Ba2TiMoO6 (space group I4/mmm), chlorine dopant on an oxygen site, 1 in every 18 substituted / optB88-vdW / density of states within about 0.4 eV of the Fermi energy 0.392 states/eV per atom
Nb3Ru7Ir2 (space group P-4m2), neutral niobium vacancy (next to 4 Ir and 8 Ru), 48 atoms per supercell / r2SCAN+SOC (remark: doubtful: the average over energy may be far from the value at the Fermi level itself, and can even change the other way) / density of states within about 0.4 eV of the Fermi energy 1.010 states/eV per atom